At the r2SCAN level, an O atom (bonded to 3 Ga; to 2 Ga without the defect; 3.89 Å from the defect) at an O vacancy holding one H (charge -1; as H on metal; the missing O was bonded to 1 In, 1 Ga and 1 Zn; nearest metals Ga at 1.8 Å, Zn at 2.1 Å, In at 2.3 Å, Zn at 2.9 Å and Zn at 3.2 Å) in low-density amorphous InGaZnO₄ (5.24 g/cm³) (remark: such values missed their lab check; a learned potential made the glass; it may ionize in a larger cell; metals trap two of the electrons, and in HSE06 such forms are almost never as stable as charge +1) shows a ¹⁷O quadrupole coupling C_Q (eQV_zz/h) of 3.16 MHz and a quadrupolar asymmetry parameter η_Q of 0.60.